Simulation summary

PtSeTe (P3m1), sheet, 3 layers / optB88-vdW (remark: doubtful) / work function Φ 5.4 eV
KHg$_{2}$, thin (110)-oriented layer, around 9 Å in thickness / r2SCAN meta-GGA / work function Φ 2.8 eV
CoSnCl6 (R3), sheet, 2 layers / rev-vdW-DF2 / work function Φ 6.5 eV
ScAgGe (P-62m), (10-10) surface, 3.9 Å film / r2SCAN meta-GGA / work function Φ 4.0 eV